- clean copper (111) surface, reaction [C8H17O3P]H* + RuO4 → [C8H17O3P]RuO3(OH)* at a full inhibitor layer of octylphosphonic acid (bound by OctPO3H2 → PC8H18O3* + ½ H2; 5.4 per nm²), less one molecule per cell,, 1.48 nm² periodic slab, gas held at 10 Pa: transition-state theory on optB88-vdW//r2SCAN+rVV10 (remark: not checked against measurements; from a constrained structure, not a true saddle; the rate leaves out the wait in a deeper state, so may be far too fast; the reference layer relaxed to a lower form; the top may be a constrained point on the way into the layer; with estimated vibrations) lg(r_net / s⁻¹) per site, competing pathways excluded, T = 150 °C 0.8, lg(r_net / s⁻¹) per site, competing pathways excluded, T = 250 °C 0.8, lg(r_net / s⁻¹) per site, competing pathways excluded, T = 350 °C 0.4
- amorphous SiO2 with 4.1 OH per nm², reaction O-H* + Ru(EtCp)2 → O-Ru(EtCp)* + EtCpH (Ru(EtCp)2 = bis(ethylcyclopentadienyl)ruthenium) at a full inhibitor layer of phenylphosphonic acid (bound by PhPO3H2 + OH* → PC6H6O3* + H2O; 3.4 per nm²), 1.45 nm² cell, gas at 10 Pa: transition-state theory on optB88-vdW//r2SCAN+rVV10 (remark: not checked against measurements; a structure isn't fully relaxed; from a constrained structure, not a true saddle; one patch of a glass that a learned potential made; the final products' energy is unknown; the slab has a lower form; with estimated vibrations) lg(r_net / s⁻¹) per site, competing pathways excluded, T = 150 °C -113.9, lg(r_net / s⁻¹) per site, competing pathways excluded, T = 250 °C -92.8, lg(r_net / s⁻¹) per site, competing pathways excluded, T = 350 °C -78.4
- H-terminated Si(110) (one H per top-layer Si atom), reaction Si-H* + GeCl4 → Si-GeCl3* + HCl, 1.25 nm² periodic slab, gas held at 10 Pa: transition-state theory on HSE06-D3(BJ)//r2SCAN+rVV10 (remark: r2SCAN+rVV10 missed its lab check on sticking probabilities; with estimated vibrations) lg(r_net / s⁻¹) per site, competing pathways excluded, T = 150 °C -23.3, lg(r_net / s⁻¹) per site, competing pathways excluded, T = 250 °C -18.8, lg(r_net / s⁻¹) per site, competing pathways excluded, T = 350 °C -15.7, lg(r_net / s⁻¹) per site, competing pathways excluded, T = 450 °C -13.5
- a-HfO2 (6.7 OH/nm²), reaction O-H* + MoO2Cl2 → O-MoO2Cl* + HCl at a full inhibitor layer of 3-hexyne (bound by hexyne + H* → C6H11*; 2.5 per nm²), less one molecule per cell,, 1.19 nm² periodic slab, gas held at 10 Pa: transition-state theory on rev-vdW-DF2//r2SCAN+rVV10 (remark: not checked against measurements; from a constrained structure, not a true saddle; one patch of a glass that a learned potential made; with estimated vibrations) lg(r_net / s⁻¹) per site, competing pathways excluded, T = 250 °C 4.2, lg(r_net / s⁻¹) per site, competing pathways excluded, T = 400 °C 4.1, lg(r_net / s⁻¹) per site, competing pathways excluded, T = 550 °C 3.7
- clean ruthenium (0001) surface, reaction Ru(tmm)(CO)3 → Ru(tmm)(CO)2* + CO* (Ru(tmm)(CO)3 = tricarbonyl(trimethylenemethane)ruthenium) at a full inhibitor layer of phenol (bound by phenol → C6H5O* + ½ H2; 2.5 per nm²), less one molecule per cell,, 1.57 nm² periodic slab, gas held at 10 Pa: transition-state theory on optB88-vdW//r2SCAN+rVV10 (remark: not checked against measurements; the product can fall back, so it assumes a further step that takes 1 s; with estimated vibrations) lg(r_net / s⁻¹) per site, competing pathways excluded, T = 150 °C -1.8, lg(r_net / s⁻¹) per site, competing pathways excluded, T = 250 °C -1.5, lg(r_net / s⁻¹) per site, competing pathways excluded, T = 350 °C -1.2
- clean platinum (111) surface, reaction [C4H9O3P]H* + Hf(NMe2)4 → [C4H9O3P]Hf(NMe2)3* + HNMe2 (Hf(NMe2)4 = tetrakis(dimethylamido)hafnium) at a full inhibitor layer of butylphosphonic acid (bound by BuPO3H2 → PC4H10O3* + ½ H2; 4.8 per nm²), 1.67 nm² periodic slab, gas held at 10 Pa: transition-state theory on rev-vdW-DF2//r2SCAN+rVV10 (remark: not checked against measurements; a chelated product may be lower; an upper limit; with estimated vibrations) lg(r_net / s⁻¹) per site, competing pathways excluded, T = 150 °C 4.1, lg(r_net / s⁻¹) per site, competing pathways excluded, T = 250 °C 4.1, lg(r_net / s⁻¹) per site, competing pathways excluded, T = 350 °C 4.0
- a-Si3N4 surface bearing 4.3 NH2 groups and 4.3 NH groups per nm², reaction Ir(MeCp)(chd) → Ir(MeCp)* + chd (Ir(MeCp)(chd) = (1,3-cyclohexadiene)(methylcyclopentadienyl)iridium), 1.16 nm² periodic slab, gas held at 10 Pa: transition-state theory on r2SCAN+rVV10 (remark: this method missed its lab check on sticking probabilities; a higher saddle may lie on the way; a lower path may exist; its edge-sharing tetrahedra may be unusually reactive; one patch of a glass that a learned potential made; the saddle covers only part of the step; the slab has a lower form; with estimated vibrations) lg(r_net / s⁻¹) per site, competing pathways excluded, T = 150 °C -29.2, lg(r_net / s⁻¹) per site, competing pathways excluded, T = 250 °C -24.1, lg(r_net / s⁻¹) per site, competing pathways excluded, T = 350 °C -20.6, lg(r_net / s⁻¹) per site, competing pathways excluded, T = 450 °C -18.0
- clean rhodium (111) surface, reaction MoO2Cl2 → MoO2Cl* + Cl* at a full inhibitor layer of (dimethylamino)trimethylsilane (bound by SiMe3(NMe2) → SiC5H14N* + ½ H2; 2.0 per nm²), less one molecule per cell,, 0.99 nm² periodic slab, gas held at 10 Pa: transition-state theory on optB88-vdW//r2SCAN+rVV10 (remark: not checked against measurements; an upper limit; its electronic state is in doubt; r2SCAN+rVV10's magnetism here may be an artefact; with estimated vibrations) lg(r_net / s⁻¹) per site, competing pathways excluded, T = 250 °C 4.2, lg(r_net / s⁻¹) per site, competing pathways excluded, T = 400 °C 4.1, lg(r_net / s⁻¹) per site, competing pathways excluded, T = 550 °C 2.3
- a-Al2O3 (7.2 OH/nm²), reaction C4H10O3P* + H2O → BuPO3H2 + OH* at a full inhibitor layer of butylphosphonic acid (bound by BuPO3H2 + OH* → PC4H10O3* + H2O; 5.4 per nm²), 1.11 nm² periodic slab, gas held at 10 Pa: transition-state theory on optB88-vdW//r2SCAN+rVV10 (remark: r2SCAN+rVV10 missed its lab check on layers' densities and losses; an upper limit; one patch of a glass that a learned potential made; other bonds change too; the loss may only thin the layer; the reference surface relaxed to a lower form; the slab has a lower form) lg(r_net / s⁻¹) per site, competing pathways excluded, T = 150 °C -9.8, lg(r_net / s⁻¹) per site, competing pathways excluded, T = 250 °C -6.4, lg(r_net / s⁻¹) per site, competing pathways excluded, T = 350 °C -4.7, lg(r_net / s⁻¹) per site, competing pathways excluded, T = 450 °C -4.0
- bare (100) face of TiN, reaction [C6H6N]* + Mo(cht)(CO)3 → [C6H6N]Mo(cht)(CO)2* + CO (Mo(cht)(CO)3 = tricarbonyl(cycloheptatriene)molybdenum) at a full inhibitor layer of aniline (bound by aniline → C6H6N* + ½ H2; 4.5 per nm²), 1.78 nm² periodic slab, gas held at 10 Pa: transition-state theory on r2SCAN+rVV10 (remark: not checked against measurements; from a constrained structure, not a true saddle; the final products' energy is unknown; with estimated vibrations) lg(r_net / s⁻¹) per site, competing pathways excluded, T = 150 °C -57.5, lg(r_net / s⁻¹) per site, competing pathways excluded, T = 250 °C -47.1, lg(r_net / s⁻¹) per site, competing pathways excluded, T = 350 °C -40.0
- clean tungsten (110) surface, reaction WOCl4 → WOCl3* + Cl* at a full inhibitor layer of butanethiol (bound by BuSH → C4H9S* + ½ H2; 6.1 per nm²), 1.48 nm² periodic slab, gas held at 10 Pa: transition-state theory on optB88-vdW//r2SCAN+rVV10 (remark: not checked against measurements; from a constrained structure, not a true saddle; the adsorbed precursor is ionized, so this holds only at about one per cell; the inhibitors move aside, over an unknown barrier; the top may be a constrained point on the way into the layer; the top of the way in, as none of the reaction's own was located; with estimated vibrations) lg(r_net / s⁻¹) per site, competing pathways excluded, T = 250 °C -27.6, lg(r_net / s⁻¹) per site, competing pathways excluded, T = 400 °C -21.4, lg(r_net / s⁻¹) per site, competing pathways excluded, T = 550 °C -17.6
- disordered RuO2 adlayer on Ru(0001) with surface OH coverage of 3.8 per nm² (model of native RuOx on Ru), reaction O-H* + WF6 → O-WF5* + HF, 1.57 nm² periodic slab, gas held at 10 Pa: transition-state theory on r2SCAN+rVV10 (remark: this method missed its lab check on sticking probabilities; a lower path may exist; includes a rearrangement of the surface; one patch of a glass that a learned potential made; other bonds change too) lg(r_net / s⁻¹) per site, competing pathways excluded, T = 150 °C 0.3
- Ge(100)-(2×1) with two H per dimer, one on each dimer atom, reaction Ge-H* + MoCl5 → Ge-Cl* + MoHCl4, 1.28 nm² periodic slab, gas held at 10 Pa: transition-state theory on optB88-vdW//r2SCAN+rVV10 (remark: r2SCAN+rVV10 missed its lab check on sticking probabilities; a lower path may exist; an electron probably moves on adsorption; with estimated vibrations) lg(r_net / s⁻¹) per site, competing pathways excluded, T = 150 °C 3.2, lg(r_net / s⁻¹) per site, competing pathways excluded, T = 250 °C 2.4, lg(r_net / s⁻¹) per site, competing pathways excluded, T = 350 °C 1.9, lg(r_net / s⁻¹) per site, competing pathways excluded, T = 450 °C 1.6
- GaN(0001) with 3/4 ML OH and 1/4 ML H2O on the top-layer Ga atoms, reaction O-H* + MoO2Cl2 → O-MoOCl2(OH)*, 1.05 nm² periodic slab, gas held at 10 Pa: transition-state theory on HSE06-D3(BJ)//r2SCAN+rVV10 (remark: r2SCAN+rVV10 missed its lab check on sticking probabilities; includes a rearrangement of the surface; other bonds change too; the polar slab has an unscreened field; the product can fall back, so it assumes a further step that takes 1 s; the slab has a lower form; with estimated vibrations) lg(r_net / s⁻¹) per site, competing pathways excluded, T = 150 °C -6.4, lg(r_net / s⁻¹) per site, competing pathways excluded, T = 250 °C -5.6, lg(r_net / s⁻¹) per site, competing pathways excluded, T = 350 °C -7.1, lg(r_net / s⁻¹) per site, competing pathways excluded, T = 450 °C -8.4
- (0001) face of 4H-SiC with a single OH on every outermost silicon, reaction Mo(PhEt)2 → Mo(PhEt)* + PhEt (Mo(PhEt)2 = bis(ethylbenzene)molybdenum), 0.98 nm² periodic slab, gas held at 10 Pa: transition-state theory on optB88-vdW//r2SCAN+rVV10 (remark: r2SCAN+rVV10 missed its lab check on sticking probabilities; a lower path may exist; an electron probably moves on adsorption; crowded by its periodic images; on the hexagonally stacked one of this polytype's two terraces; the path was followed in a higher electronic state; the saddle covers only part of the step; the saddle may be that of another motion) lg(r_net / s⁻¹) per site, competing pathways excluded, T = 150 °C -14.7, lg(r_net / s⁻¹) per site, competing pathways excluded, T = 250 °C -12.0, lg(r_net / s⁻¹) per site, competing pathways excluded, T = 350 °C -10.2, lg(r_net / s⁻¹) per site, competing pathways excluded, T = 450 °C -8.9
- bare TaN(100) (cubic, distorted), reaction EtOH → OEt* + H* (by O-H scission, on the surface's metal atoms; EtOH = ethanol), 1.54 nm² periodic slab, gas held at 10 Pa: transition-state theory on optB88-vdW//r2SCAN+rVV10 (remark: r2SCAN+rVV10 missed its lab check on sticking probabilities; a structure isn't fully relaxed; its electronic state is in doubt; the ideal slab's distortion is peculiar to this cell) lg(r_net / s⁻¹) per site, competing pathways excluded, T = 150 °C 4.6, lg(r_net / s⁻¹) per site, competing pathways excluded, T = 250 °C 4.5, lg(r_net / s⁻¹) per site, competing pathways excluded, T = 350 °C 4.3, lg(r_net / s⁻¹) per site, competing pathways excluded, T = 450 °C 4.0